First-principles data

3C-silicon carbide, antimony substitutional on silicon, charge +1, no free-carrier scattering, 1e20 defects/cm³ / HSE06 (partly with r2SCAN force constants) + T-matrix and Boltzmann transport (remark: the same calculation in r2SCAN missed its lab check on dopants that give free carriers; may not be converged in the phonon mesh; from a small supercell, whose images affect the defect strongly) / lattice thermal conductivity at 300 K with defect scattering from the mass difference only 212 W/m·K